DFT results

Formula; Space group; System; Functional; Remark; Result
Σ5 (001) twist grain boundary in C11b MoSi2; -; -; RPBE; not checked against measurements; work of separation per unit area 2.17 J/m²
rhombohedral IGZO; R3m; Au at the Ga position (Au_Ga), ordered model, neutral, 1e20 defects/cm³; r²SCAN + T-matrix and Boltzmann transport; "this method missed its lab check; the real, disordered material conducts heat much less well"; "mode-averaged phonon-defect scattering rate at ν = 0.5 THz 0.041 ns⁻¹; mode-averaged phonon-defect scattering rate at ν = 1 THz 0.96 ns⁻¹; mode-averaged phonon-defect scattering rate at ν = 1.5 THz 42 ns⁻¹; mode-averaged phonon-defect scattering rate at ν = 2 THz 51 ns⁻¹; mode-averaged phonon-defect scattering rate at ν = 3 THz 60 ns⁻¹; mode-averaged phonon-defect scattering rate at ν = 4 THz 67 ns⁻¹"
amorphous In-Ga-Zn oxide (In:Ga:Zn = 2:3:1); -; "H atom (neighbours In at 1.80 Å (which has 4 O), Zn at 1.92 Å (4 O); nearest O at 2.66 and 2.70 Å) at an O vacancy holding one H (charge 0; as H on metal; the missing O was bonded to 1 In, 1 Ga and 1 Zn; nearest metals In at 1.9 Å, Zn at 2.1 Å, Ga at 2.3 Å, In at 3.3 Å and In at 3.4 Å)"; r2SCAN; "not checked against measurements; a learned potential made the glass; it may ionize in a larger cell; this form is never the stable one in HSE06"; "¹H isotropic hyperfine coupling constant 197 MHz; A_min(¹H) (hyperfine principal value of smallest magnitude) 194 MHz; ¹H A-tensor principal value (middle by absolute value) 195 MHz; largest-magnitude principal value of the ¹H hyperfine tensor 204 MHz"
amorphous indium gallium zinc oxide with an atomic ratio of In:Ga:Zn = 4:2:3; -; "O atom (bonded to 1 In, 1 Ga and 2 Zn; 2.82 Å from the defect) at an O vacancy holding two H (charge +2; as one H on metal and a hydroxyl; the missing O was bonded to 2 In and 2 Ga; nearest metals Ga at 1.8 Å, Ga at 2.2 Å, In at 2.4 Å, In at 2.5 Å and Zn at 3.5 Å)"; HSE06 on r²SCAN geometries; "such values missed their lab check; a learned potential made the glass"; ¹⁷O C_Q -2.12 MHz